DFT results

ordered Ga₀.₅Al₁.₅O₃ in R3, rhombohedral, +2% [0001] uniaxial strain by GGA-PBEsol → mean transverse strain ε_trans -0.387 %
TaPbSe₂ in P6̄m2, hexagonal, -1% [112̄0] uniaxial strain by GGA-PBEsol → mean transverse strain ε_trans 0.222 %
WSTe in P-6m2, +1% uniaxial strain along [1-100] by PBE+D3(BJ) → mean transverse strain ε_trans -0.205 %
TaMoS₃Se in P3m1, trigonal, +1% [11̄00] uniaxial strain by rev-vdW-DF2 → mean transverse strain ε_trans -0.204 %
ScTiC₂ in R3̄m, rhombohedral, -2% [0001] uniaxial strain by GGA-PBEsol → mean transverse strain ε_trans 0.624 %
ordered K₀.₅Li₀.₅NbSe₂ in P3̄m1, trigonal, +2% [112̄0] uniaxial strain by GGA-PBEsol → mean transverse strain ε_trans -0.479 %
NiCu₂Al in R3̄m, rhombohedral, +2.25% [0001] uniaxial strain by GGA-PBEsol → mean transverse strain ε_trans -0.565 %
ordered AlP₀.₅Sb₀.₅ in P3m1, trigonal, -2% [112̄0] uniaxial strain by GGA-PBEsol → mean transverse strain ε_trans 0.487 %
RhCo in R3̄m, rhombohedral, +0.8% [0001] uniaxial strain by GGA-PBEsol → mean transverse strain ε_trans -0.138 %
hexagonal lanthanum oxide, +2% [0001] uniaxial strain by GGA-PBE → mean transverse strain ε_trans -0.478 %
VTiCN in R3m, rhombohedral, +1% [11̄00] uniaxial strain by GGA-PBEsol → mean transverse strain ε_trans -0.210 %
wurtzite aluminum nitride, +1.2% [0001] uniaxial strain by GGA-PBEsol → mean transverse strain ε_trans -0.237 %
rutile TiO2 in P42/mnm, +2% uniaxial strain along [001] by GGA-PBE → mean transverse strain ε_trans -0.688 %
ordered ZnS₀.₅Te₀.₅ in P3m1, trigonal, -0.75% [11̄00] uniaxial strain by GGA-PBEsol → mean transverse strain ε_trans 0.214 %
Mo2S3Te in P3m1, +0.75% uniaxial strain along [0001] by PBE+D3(BJ) → mean transverse strain ε_trans -0.035 %
Pt2CuAl in P4/mmm, +3.6% uniaxial strain along [001] by GGA-PBEsol → mean transverse strain ε_trans -1.251 %
GaAl₂PAs₂ in P3m1, trigonal, +1% [0001] uniaxial strain by GGA-PBEsol → mean transverse strain ε_trans -0.197 %
IGZO in R3m, rhombohedral, -3% [0001] uniaxial strain by GGA-PBEsol → mean transverse strain ε_trans 1.042 %
copper chromium disulfide in R3̄m, rhombohedral, -3% [0001] uniaxial strain by GGA-PBEsol → mean transverse strain ε_trans 1.572 %
TiMoC₂ in R3̄m, rhombohedral, -1.2% [0001] uniaxial strain by r²SCAN → mean transverse strain ε_trans 0.283 %
yttrium nickel borocarbide in I4/mmm, tetragonal, -3% [001] uniaxial strain by GGA-PBE → mean transverse strain ε_trans 1.085 %
ordered Al₀.₇₅In₀.₂₅N in I4/mmm, tetragonal, -1.2% [001] uniaxial strain by GGA-PBEsol → mean transverse strain ε_trans 0.373 %
ordered W₀.₅Mo₀.₅O₂ in P6̄m2, hexagonal, -0.5% [11̄00] uniaxial strain by PBE+D3(BJ) → mean transverse strain ε_trans 0.117 %
Zr₅CuSn₃ in P6₃/mcm, hexagonal, +3% [0001] uniaxial strain by r²SCAN → mean transverse strain ε_trans -0.540 %
Hf4SSe6Te in P3m1, -1.5% uniaxial strain along [1-100] by PBE+D3(BJ) → mean transverse strain ε_trans 0.273 %
ordered WSe₁.₅Te₀.₅ in P3m1, trigonal, -3% [112̄0] uniaxial strain by rev-vdW-DF2 → mean transverse strain ε_trans 0.533 %
Zn2SSe in P-4m2, +1.2% uniaxial strain along [001] by GGA-PBE → mean transverse strain ε_trans -0.407 %
InGaO3 in R-3, -1.6% uniaxial strain along [1-100] by GGA-PBE (remark: doubtful) → mean transverse strain ε_trans 0.582 %
CdZn3S4 in P3m1, -2.4% uniaxial strain along [1-100] by GGA-PBEsol → mean transverse strain ε_trans 0.753 %
HfNbCrN₃ in P3m1, trigonal, +1% [0001] uniaxial strain by GGA-PBEsol → mean transverse strain ε_trans -0.273 %
ordered ZnSn₀.₅Ge₀.₅O₃ in R3, rhombohedral, -1% [0001] uniaxial strain by LDA → mean transverse strain ε_trans 0.210 %
LiNbO3-type magnesium metastannate, -1% [0001] uniaxial strain by GGA-PBEsol → mean transverse strain ε_trans 0.250 %